Computed values

| formula | space group | functional | result |
|---|---|---|---|
| 1T-TiS2 | P-3m1 | r2SCAN+rVV10 | theoretical lowest direct band-gap energy E_dir 0.635 eV |
| monoclinic SbNbCl8 | C2/m, no. 12 | PBE+D3(BJ) | shortest Nb–neighbor distance in the first coordination shell 2.293 angstrom; distance from Nb to its farthest first-shell neighbor 2.547 angstrom |